DFT results

1. surface-hydroxylated m-HfO$_2$(-111) (2.3 OH_t and 2.3 OH_br per nm²), surface Hf atom (bonded to 7 O; 1.8 Å below the adsorbate-free surface's top heavy atom) beside reacted acetic acid (split into C2H3O2 (on Hf) and H (on O)), θ = 0.76 nm⁻²: PBEsol ΔSCF on r2SCAN+rVV10 geometries (remark: its lab check passed, but had no case like this; other products may be lower; less sure for a transition metal in a compound) XPS chemical shift of Hf 4f7/2 from the substrate component 0.16 eV